{"formula": "In2AlPAs2", "sg": "I-4m2", "case": "(100) surface, 8.3 Å film", "xc": "PET-OMAD-S (machine-learned potential)", "surface energy σ [J m-2]": 0.7}
{"formula": "La3Ni4Si2", "sg": "No. 12", "case": "(010) surface, 6.0 Å thick", "xc": "PBEsol", "surface energy σ [J m-2]": 1.5}
{"formula": "LiTlZnSe2", "sg": "No. 12", "case": "(010) surface, 6.2 Å thick", "xc": "r2SCAN", "surface energy σ [J m-2]": 0.4}
{"formula": "magnesium difluoride (MgF2)", "sg": "No. 60", "case": "(010) surface, 8.3 Å thick", "xc": "WC", "remark": "doubtful: it includes the strain energy of another functional's geometry", "surface energy σ [J m-2]": 0.9}
{"formula": "YB", "sg": "No. 63", "case": "(100) surface, 7.0 Å thick", "xc": "HSE06", "remark": "doubtful: it includes the strain energy of another functional's geometry", "surface energy σ [J m-2]": 1.7}
{"formula": "cesium dibromoiodate(I) (CsIBr2)", "sg": "No. 166", "case": "(10-10) surface, 3.7 Å thick", "xc": "PBEsol", "remark": "doubtful: a label or description may not fit the structure that was computed", "surface energy σ [J m-2]": 0.1}
{"formula": "LaZrTe3", "sg": "C2/m", "case": "(110) surface, 7.8 Å film", "xc": "PET-MAD-S 1.6 (machine-learned potential)", "surface energy σ [J m-2]": 0.5}
{"formula": "V4Pt5Au", "sg": "P4/mmm", "case": "(110) surface, 7.6 Å film", "xc": "vdW-DF3-opt2", "remark": "doubtful: it includes the strain energy of another functional's geometry", "surface energy σ [J m-2]": 2.7}
{"formula": "Ni3AuSn6", "sg": "R-3m", "case": "(11-20) surface, 4.3 Å film", "xc": "r2SCAN", "surface energy σ [J m-2]": 0.8}
{"formula": "MgNiO3", "sg": "No. 62", "case": "(100) surface, 10.2 Å thick", "xc": "r²SCAN-L", "remark": "doubtful: it includes the strain energy of another functional's geometry", "surface energy σ [J m-2]": 1.6}
{"formula": "FePt2Ga", "sg": "I4/mmm", "case": "(100) surface, 3.9 Å film", "xc": "r2SCAN", "surface energy σ [J m-2]": 1.8}
{"formula": "RuCo4Ni3", "sg": "No. 25", "case": "(110) surface, 10.1 Å thick", "xc": "HSE06", "remark": "doubtful: it includes the strain energy of another functional's geometry", "surface energy σ [J m-2]": 1.7}
{"formula": "LuYO4", "sg": "Cm", "case": "(010) surface, 9.1 Å film", "xc": "r2SCAN", "surface energy σ [J m-2]": 1.5}
{"formula": "Mg3Si2", "sg": "No. 96", "case": "(100) surface, 10.4 Å thick", "xc": "PBEsol", "surface energy σ [J m-2]": 0.8}
{"formula": "KMnVF6", "sg": "No. 149", "case": "(11-20) surface, 10.9 Å thick", "xc": "PBEsol", "surface energy σ [J m-2]": 0.5}
{"formula": "CaMg3Zn", "sg": "No. 11", "case": "(010) surface, 4.3 Å thick", "xc": "HISS", "remark": "doubtful: it includes the strain energy of another functional's geometry", "surface energy σ [J m-2]": 0.7}
{"formula": "Ta4MoC4", "sg": "I4/m", "case": "(100) surface, 6.9 Å film", "xc": "HSE06", "remark": "doubtful: it includes the strain energy of another functional's geometry", "surface energy σ [J m-2]": 2.8}
{"formula": "Mg2NiSi", "sg": "No. 194", "case": "(11-20) surface, 10.2 Å thick", "xc": "LDA", "remark": "doubtful: it includes the strain energy of another functional's geometry", "surface energy σ [J m-2]": 1.3}
{"formula": "BaRhCu2", "sg": "No. 166", "case": "(11-20) surface, 6.4 Å thick", "xc": "HSE06", "remark": "doubtful: it includes the strain energy of another functional's geometry", "surface energy σ [J m-2]": 1.0}
{"formula": "Nb5S4", "sg": "No. 87", "case": "(101) surface, 12.5 Å thick", "xc": "AM05", "remark": "doubtful: it includes the strain energy of another functional's geometry", "surface energy σ [J m-2]": 1.7}
{"formula": "NdCoSi3", "sg": "I4mm", "case": "(100) surface, 8.1 Å film", "xc": "MACE-MPA-0 (machine-learned potential)", "surface energy σ [J m-2]": 1.3}
{"formula": "Ni2Si", "sg": "Fm-3m", "case": "(111) surface, 9.1 Å film", "xc": "PBEsol", "surface energy σ [J m-2]": 1.6}
{"formula": "Ca2PF", "sg": "Pmmn", "case": "(100) surface, 9.6 Å film", "xc": "r2SCAN", "surface energy σ [J m-2]": 1.3}
{"formula": "La2Rh2Ga", "sg": "No. 64", "case": "(110) surface, 10.1 Å thick", "xc": "PBEsol", "surface energy σ [J m-2]": 1.2}